TaRhPt₂ [#139] by r2SCAN meta-GGA => imaginary part of the interband dielectric function at 3 eV 33, imaginary part of the interband dielectric function at 5 eV 10
Sr₂Rh₃Sb₂ [#12] by r2SCAN meta-GGA => imaginary part of the interband dielectric function at 0.5 eV 45, imaginary part of the interband dielectric function at 0.75 eV 29, imaginary part of the interband dielectric function at 1 eV 19, imaginary part of the interband dielectric function at 1.25 eV 17, imaginary part of the interband dielectric function at 1.5 eV 17, imaginary part of the interband dielectric function at 2 eV 13
VCoNi2 [P4/mmm] by r2SCAN meta-GGA => imaginary part of the interband dielectric function at 3 eV 23, imaginary part of the interband dielectric function at 5 eV 6.5
NiCu₅Ga₂ [#123] by r2SCAN meta-GGA => imaginary part of the interband dielectric function at 0.5 eV 51, imaginary part of the interband dielectric function at 0.75 eV 17, imaginary part of the interband dielectric function at 1 eV 8.0, imaginary part of the interband dielectric function at 1.25 eV 8.9, imaginary part of the interband dielectric function at 1.5 eV 14, imaginary part of the interband dielectric function at 2 eV 10
La₂Cu₄Ga₃Ge [#115] by r2SCAN meta-GGA => imaginary part of the interband dielectric function at 0.5 eV 83, imaginary part of the interband dielectric function at 0.75 eV 42, imaginary part of the interband dielectric function at 1 eV 28, imaginary part of the interband dielectric function at 1.25 eV 18, imaginary part of the interband dielectric function at 1.5 eV 22, imaginary part of the interband dielectric function at 2 eV 16
Au6In [P4/mmm] by r2SCAN meta-GGA => imaginary part of the interband dielectric function at 3 eV 8.0, imaginary part of the interband dielectric function at 5 eV 4.7
La₄Sb₂PTe [#10] by r²SCAN+rVV10 => imaginary part of the interband dielectric function at 0.5 eV 2.6, imaginary part of the interband dielectric function at 0.75 eV 0.69, imaginary part of the interband dielectric function at 1 eV 0.75, imaginary part of the interband dielectric function at 1.25 eV 2.2, imaginary part of the interband dielectric function at 1.5 eV 5.3, imaginary part of the interband dielectric function at 2 eV 7.1
Zr₅Ta [#8] by r2SCAN meta-GGA => imaginary part of the interband dielectric function at 3 eV 17, imaginary part of the interband dielectric function at 5 eV 11
Sr₂Pd₃CuSi₂ [#156] by r2SCAN meta-GGA => imaginary part of the interband dielectric function at 0.5 eV 28, imaginary part of the interband dielectric function at 0.75 eV 11, imaginary part of the interband dielectric function at 1 eV 5.5, imaginary part of the interband dielectric function at 1.25 eV 4.9, imaginary part of the interband dielectric function at 1.5 eV 7.9, imaginary part of the interband dielectric function at 2 eV 7.0
ScMg₄Pt₅ [#123] by r2SCAN meta-GGA => imaginary part of the interband dielectric function at 0.5 eV 58, imaginary part of the interband dielectric function at 0.75 eV 36, imaginary part of the interband dielectric function at 1 eV 27, imaginary part of the interband dielectric function at 1.25 eV 25, imaginary part of the interband dielectric function at 1.5 eV 22, imaginary part of the interband dielectric function at 2 eV 15
Sc₃OsO [#63] by r2SCAN meta-GGA => imaginary part of the interband dielectric function at 0.5 eV 32, imaginary part of the interband dielectric function at 0.75 eV 29, imaginary part of the interband dielectric function at 1 eV 21, imaginary part of the interband dielectric function at 1.25 eV 17, imaginary part of the interband dielectric function at 1.5 eV 16, imaginary part of the interband dielectric function at 2 eV 16
Tb₅Ge₃C [#193] by r2SCAN meta-GGA => imaginary part of the interband dielectric function at 3 eV 11, imaginary part of the interband dielectric function at 5 eV 10
CaMnCuC [#129] by r2SCAN meta-GGA => imaginary part of the interband dielectric function at 0.5 eV 40, imaginary part of the interband dielectric function at 0.75 eV 49, imaginary part of the interband dielectric function at 1 eV 25, imaginary part of the interband dielectric function at 1.25 eV 18, imaginary part of the interband dielectric function at 1.5 eV 16, imaginary part of the interband dielectric function at 2 eV 13
Sc₂HfZn₃ [#123] by r2SCAN meta-GGA => imaginary part of the interband dielectric function at 3 eV 13, imaginary part of the interband dielectric function at 5 eV 6.3
Cs₂Pd₂ThTe₄ [#12] by r²SCAN+rVV10 => imaginary part of the interband dielectric function at 0.5 eV 7.4, imaginary part of the interband dielectric function at 0.75 eV 6.6, imaginary part of the interband dielectric function at 1 eV 5.5, imaginary part of the interband dielectric function at 1.25 eV 2.5, imaginary part of the interband dielectric function at 1.5 eV 1.9, imaginary part of the interband dielectric function at 2 eV 3.7
BaCu₄Al₂ [#140] by r2SCAN meta-GGA => imaginary part of the interband dielectric function at 0.5 eV 91, imaginary part of the interband dielectric function at 0.75 eV 46, imaginary part of the interband dielectric function at 1 eV 25, imaginary part of the interband dielectric function at 1.25 eV 17, imaginary part of the interband dielectric function at 1.5 eV 14, imaginary part of the interband dielectric function at 2 eV 11
MgRuIn₄ [#140] by r2SCAN meta-GGA => imaginary part of the interband dielectric function at 0.5 eV 68, imaginary part of the interband dielectric function at 0.75 eV 42, imaginary part of the interband dielectric function at 1 eV 34, imaginary part of the interband dielectric function at 1.25 eV 27, imaginary part of the interband dielectric function at 1.5 eV 24, imaginary part of the interband dielectric function at 2 eV 18
Sr₂Pt₆AlP [#166] by r2SCAN meta-GGA => imaginary part of the interband dielectric function at 3 eV 14, imaginary part of the interband dielectric function at 5 eV 4.8
Ba3Pd2Sb3 [Cmcm] by r²SCAN+rVV10 => imaginary part of the interband dielectric function at 0.5 eV 12, imaginary part of the interband dielectric function at 0.75 eV 5.6, imaginary part of the interband dielectric function at 1 eV 5.5, imaginary part of the interband dielectric function at 1.25 eV 9.3, imaginary part of the interband dielectric function at 1.5 eV 12, imaginary part of the interband dielectric function at 2 eV 12
SrZnGaGe₂ [#119] by r2SCAN meta-GGA => imaginary part of the interband dielectric function at 0.5 eV 10, imaginary part of the interband dielectric function at 0.75 eV 23, imaginary part of the interband dielectric function at 1 eV 27, imaginary part of the interband dielectric function at 1.25 eV 25, imaginary part of the interband dielectric function at 1.5 eV 25, imaginary part of the interband dielectric function at 2 eV 30
Ta3Ir [Pm-3n] by r2SCAN meta-GGA => imaginary part of the interband dielectric function at 3 eV 19, imaginary part of the interband dielectric function at 5 eV 9.2
La₂RhIrB₂N₂ [#115] by r2SCAN meta-GGA => imaginary part of the interband dielectric function at 3 eV 13, imaginary part of the interband dielectric function at 5 eV 7.2
ZrPt₂Zn₃ [#191] by r2SCAN meta-GGA => imaginary part of the interband dielectric function at 0.5 eV 47, imaginary part of the interband dielectric function at 0.75 eV 22, imaginary part of the interband dielectric function at 1 eV 20, imaginary part of the interband dielectric function at 1.25 eV 22, imaginary part of the interband dielectric function at 1.5 eV 21, imaginary part of the interband dielectric function at 2 eV 15
Mg₄PdGa₃ [#123] by r2SCAN meta-GGA => imaginary part of the interband dielectric function at 0.5 eV 145, imaginary part of the interband dielectric function at 0.75 eV 64, imaginary part of the interband dielectric function at 1 eV 42, imaginary part of the interband dielectric function at 1.25 eV 25, imaginary part of the interband dielectric function at 1.5 eV 17, imaginary part of the interband dielectric function at 2 eV 10
Rh5Pd [Cmmm] by r2SCAN meta-GGA => imaginary part of the interband dielectric function at 0.5 eV 222, imaginary part of the interband dielectric function at 0.75 eV 96, imaginary part of the interband dielectric function at 1 eV 67, imaginary part of the interband dielectric function at 1.25 eV 55, imaginary part of the interband dielectric function at 1.5 eV 45, imaginary part of the interband dielectric function at 2 eV 27
Y3ScSi2 [Immm] by r2SCAN meta-GGA => imaginary part of the interband dielectric function at 3 eV 9.7, imaginary part of the interband dielectric function at 5 eV 8.8
Ba2InGe2 [P4/mbm] by r2SCAN meta-GGA => imaginary part of the interband dielectric function at 0.5 eV 26, imaginary part of the interband dielectric function at 0.75 eV 39, imaginary part of the interband dielectric function at 1 eV 29, imaginary part of the interband dielectric function at 1.25 eV 20, imaginary part of the interband dielectric function at 1.5 eV 20, imaginary part of the interband dielectric function at 2 eV 20
BaPtCuSb₂ [#129] by r2SCAN meta-GGA => imaginary part of the interband dielectric function at 3 eV 12, imaginary part of the interband dielectric function at 5 eV 7.4
Sc₅Ag [#123] by r2SCAN meta-GGA => imaginary part of the interband dielectric function at 0.5 eV 39, imaginary part of the interband dielectric function at 0.75 eV 29, imaginary part of the interband dielectric function at 1 eV 28, imaginary part of the interband dielectric function at 1.25 eV 24, imaginary part of the interband dielectric function at 1.5 eV 19, imaginary part of the interband dielectric function at 2 eV 13
BaIn₃Bi [#107] by r²SCAN+rVV10 => imaginary part of the interband dielectric function at 0.5 eV 47, imaginary part of the interband dielectric function at 0.75 eV 37, imaginary part of the interband dielectric function at 1 eV 41, imaginary part of the interband dielectric function at 1.25 eV 35, imaginary part of the interband dielectric function at 1.5 eV 30, imaginary part of the interband dielectric function at 2 eV 25
Rh₂CuAl₈ [#12] by r2SCAN meta-GGA => imaginary part of the interband dielectric function at 0.5 eV 72, imaginary part of the interband dielectric function at 0.75 eV 49, imaginary part of the interband dielectric function at 1 eV 41, imaginary part of the interband dielectric function at 1.25 eV 28, imaginary part of the interband dielectric function at 1.5 eV 23, imaginary part of the interband dielectric function at 2 eV 23
SrSc₄Zn₅ [#123] by r2SCAN meta-GGA => imaginary part of the interband dielectric function at 0.5 eV 50, imaginary part of the interband dielectric function at 0.75 eV 30, imaginary part of the interband dielectric function at 1 eV 14, imaginary part of the interband dielectric function at 1.25 eV 16, imaginary part of the interband dielectric function at 1.5 eV 19, imaginary part of the interband dielectric function at 2 eV 16